formula & system & theory & remark & result \\
\hline
gas-phase reaction Al(C2H5)2Cp → Al(C2H5)Cp + C2H5 & - & CCSD(T)//PBE0-D3(BJ) & not checked against measurements & ΔH_rxn at 298 K 300.3 kJ/mol \\
gas-phase reaction Al(N(CH3)2)2(iPr-amd) → Al(N(CH3)2)(iPr-amd) + N(CH3)2 & iPr-amd: N,N'-diisopropylacetamidinate & rev-vdW-DF2//PBE0-D3(BJ) & not checked against measurements & ΔH_rxn at 298 K 369.5 kJ/mol \\
the gas-phase ligand exchange TiCpCl3 + Al(CH3)3 → Ti(CH3)CpCl2 + Al(CH3)2Cl & - & PW6B95-D3(BJ)//ωB97X-D3(BJ) & not checked against measurements & heat of reaction ΔH at 298 K -8.4 kJ/mol \\
gas-phase reaction Sn(tBu)Cl3 → SnHCl3 + Me2C=CH2 & - & PBE0-D3(BJ) & not checked against measurements & heat of reaction at 298 K (ΔH, negative if exothermic) 128.0 kJ/mol; ΔS(298 K, 1 bar) for the reaction 176 J/(mol K) \\
the gas-phase reaction TaCl4(OEt) → TaCl4(OH) + C2H4 & - & r2SCAN-D4//PBE0-D3(BJ) & not checked against measurements & heat of reaction at 298 K (ΔH, negative if exothermic) 87.2 kJ/mol \\
gas-phase reaction MoOBr2 → MoOBr + Br & - & CCSD(T)//PBE0-D3(BJ) & not checked against measurements & ΔH_rxn at 298 K 363.8 kJ/mol \\
the gas-phase abstraction NbI5 + SiH3 → NbI4 + SiH3I & - & PBE0-D3(BJ)//ωB97X-D3(BJ) & the same calculation in ωB97M-V missed its lab check on transition metals' reaction enthalpies & heat of reaction ΔH at 298 K -175.9 kJ/mol \\
gas-phase reaction Zn(NiPr2)2 → ZnH(NiPr2) + iPrN=CMe2 & - & PBE0-D3(BJ) & not checked against measurements & heat of reaction at 298 K (ΔH, negative if exothermic) 93.3 kJ/mol; ΔS(298 K, 1 bar) for the reaction 202 J/(mol K) \\
the gas-phase reaction Al(C2H5)2(CH3) → Al(C2H5)2 + CH3 & - & PBE0-D3(BJ) & not checked against measurements & ΔH_rxn at 298 K 330.4 kJ/mol; reaction entropy change, ΔS_r, at 298 K and 1 bar 143 J/(mol K) \\
gas-phase reaction Al(CH3CH(CH2)CH3)2(dmap) → Al(CH3CH(CH2)CH3)(dmap) + CH3CH(CH2)CH3 & dmap: 1-dimethylamino-2-propoxide & ωB97M-V//PBE0-D3(BJ) & not checked against measurements & ΔH_rxn at 298 K 362.6 kJ/mol \\
gas-phase reaction MoOF4 + SiCl(OSiH3)3 → MoOClF3 + SiF(OSiH3)3 & second reactant: a molecular model of a chloride; surface modeled: silica & PBE0-D3(BJ)//ωB97X-D3(BJ) & not checked against measurements & heat of reaction ΔH at 298 K -32.1 kJ/mol \\
gas-phase reaction GaCl2(NMe2) → GaHCl2 + MeN=CH2 & - & ωB97M-V//PBE0-D3(BJ) & not checked against measurements & heat of reaction at 298 K (ΔH, negative if exothermic) 128.2 kJ/mol; Δ_rG (298 K, 1 bar) 78 kJ/mol; Δ_rG (500 K, 1 bar) 43 kJ/mol; Δ_rG (700 K, 1 bar) 7 kJ/mol \\
gas-phase reaction Sc(OtBu)3 → Sc(OH)(OtBu)2 + Me2C=CH2 & - & PBE0-D3(BJ) & not checked against measurements & heat of reaction at 298 K (ΔH, negative if exothermic) 74.1 kJ/mol; ΔS(298 K, 1 bar) for the reaction 174 J/(mol K) \\
bimolecular gas-phase abstraction [Ni(dmap)2] + H → [Ni(CH3N(CH3)CH2C(CH3)O)(dmap)] + H2 & dmap: 1-dimethylamino-2-propoxide & r2SCAN-D4//ωB97X-D3(BJ) & the same calculation in ωB97M-V missed its lab check on transition metals' reaction enthalpies & heat of reaction ΔH at 298 K -83.3 kJ/mol \\
gas-phase reaction Al(EtCp)I2 → Al(EtCp)I + I & - & RPBE//PBE0-D3(BJ) & not checked against measurements & ΔH_rxn at 298 K 261.8 kJ/mol \\
gas-phase reaction YMe3 + NH3 → YMe2(NH2) + CH4 & - & ωB97M-V//PBE0-D3(BJ) & not checked against measurements & heat of reaction at 298 K (ΔH, negative if exothermic) -125.9 kJ/mol; Δ_rG (298 K, 1 bar) -125 kJ/mol; Δ_rG (500 K, 1 bar) -124 kJ/mol; Δ_rG (700 K, 1 bar) -124 kJ/mol \\